Calculated properties

TiSeSN3Cl2 (#2) / PBEsol+DMFT / largest local d moment surviving at long times in the paramagnet 0.068 Bohr magnetons / maximum instantaneous local moment of a d shell 1.319 Bohr magnetons / m*/m_band 1.035
Mn2O3 (#148) / PBEsol+DMFT / largest local d moment surviving at long times in the paramagnet 3.563 Bohr magnetons / maximum instantaneous local moment of a d shell 3.747 Bohr magnetons
Zr3CrN4 (#166) / PBEsol+DMFT / largest local d moment surviving at long times in the paramagnet 1.945 Bohr magnetons / maximum instantaneous local moment of a d shell 2.464 Bohr magnetons
Pt3Fe2Co (#25) / PBEsol+DMFT / largest local d moment surviving at long times in the paramagnet 2.347 Bohr magnetons / maximum instantaneous local moment of a d shell 2.674 Bohr magnetons
FeRuIr4 (#10) / PBEsol+DMFT / largest local d moment surviving at long times in the paramagnet 1.154 Bohr magnetons / maximum instantaneous local moment of a d shell 2.149 Bohr magnetons / m*/m_band 1.577
MnIr2Ge (#225) / PBEsol+DMFT / largest local d moment surviving at long times in the paramagnet 3.810 Bohr magnetons / maximum instantaneous local moment of a d shell 3.927 Bohr magnetons
Co5CuAl4 (#123) / PBEsol+DMFT / largest local d moment surviving at long times in the paramagnet 0.320 Bohr magnetons / maximum instantaneous local moment of a d shell 1.397 Bohr magnetons / m*/m_band 1.531
Fe5Pt3 (#119), at 6 GPa / PBEsol+DMFT / largest local d moment surviving at long times in the paramagnet 2.297 Bohr magnetons / maximum instantaneous local moment of a d shell 2.636 Bohr magnetons
Pt3Mn4 (#146), at 5 GPa / PBEsol+DMFT (remark: not the ground state) / largest local d moment surviving at long times in the paramagnet 3.353 Bohr magnetons / maximum instantaneous local moment of a d shell 3.567 Bohr magnetons
YRuPO (P4/nmm) / PBEsol+DMFT / largest local d moment surviving at long times in the paramagnet 0.061 Bohr magnetons / maximum instantaneous local moment of a d shell 1.441 Bohr magnetons / m*/m_band 1.087
CoPd4Ni2Cu (P4mm) / PBEsol+DMFT / largest local d moment surviving at long times in the paramagnet 1.849 Bohr magnetons / maximum instantaneous local moment of a d shell 1.980 Bohr magnetons
Ti2TaVGe2 (#71) / PBEsol+DMFT / largest local d moment surviving at long times in the paramagnet 0.202 Bohr magnetons / maximum instantaneous local moment of a d shell 1.819 Bohr magnetons / m*/m_band 1.180
FeNi4Zn3 (P4/mmm) / PBEsol+DMFT / largest local d moment surviving at long times in the paramagnet 2.293 Bohr magnetons / maximum instantaneous local moment of a d shell 2.613 Bohr magnetons
WV3S4Se2Te2 (#156), on the lattice of WMo3S4Se2Te2 / PBEsol+DMFT / largest local d moment surviving at long times in the paramagnet 0.749 Bohr magnetons / maximum instantaneous local moment of a d shell 1.966 Bohr magnetons / m*/m_band 1.632
VFe3 (#139), on the lattice of VPt3 / PBEsol+DMFT / largest local d moment surviving at long times in the paramagnet 2.072 Bohr magnetons / maximum instantaneous local moment of a d shell 2.544 Bohr magnetons
CdI2-type NiO2, +3% uniaxial strain along [0001], other dimensions held / PBEsol+DMFT / largest local d moment surviving at long times in the paramagnet 0.000 Bohr magnetons / maximum instantaneous local moment of a d shell 1.191 Bohr magnetons
Ni5TiS2 (#139) / PBEsol+DMFT / largest local d moment surviving at long times in the paramagnet 0.095 Bohr magnetons / maximum instantaneous local moment of a d shell 1.599 Bohr magnetons / m*/m_band 1.324
ordered MgW0.5Mo0.5 (#99) / PBEsol+DMFT / largest local d moment surviving at long times in the paramagnet 0.140 Bohr magnetons / maximum instantaneous local moment of a d shell 1.739 Bohr magnetons / m*/m_band 1.069
PdPbI6 (#166) / PBEsol+DMFT / largest local d moment surviving at long times in the paramagnet 0.002 Bohr magnetons / maximum instantaneous local moment of a d shell 0.795 Bohr magnetons / m*/m_band 1.007
D019 Ti3Sn / PBEsol+DMFT / largest local d moment surviving at long times in the paramagnet 0.247 Bohr magnetons / maximum instantaneous local moment of a d shell 1.692 Bohr magnetons / m*/m_band 1.295
La2MnZnAs2O2 (#115) / PBEsol+DMFT / largest local d moment surviving at long times in the paramagnet 4.540 Bohr magnetons / maximum instantaneous local moment of a d shell 4.595 Bohr magnetons
Mn4Pt5Ni (#123), at 1.5 GPa / PBEsol+DMFT / largest local d moment surviving at long times in the paramagnet 3.991 Bohr magnetons / maximum instantaneous local moment of a d shell 4.090 Bohr magnetons
BaRu2SiP (#107) / PBEsol+DMFT / largest local d moment surviving at long times in the paramagnet 0.071 Bohr magnetons / maximum instantaneous local moment of a d shell 1.417 Bohr magnetons / m*/m_band 1.096
HfCo4Ga3 (#139) / PBEsol+DMFT / largest local d moment surviving at long times in the paramagnet 0.223 Bohr magnetons / maximum instantaneous local moment of a d shell 1.392 Bohr magnetons / m*/m_band 1.460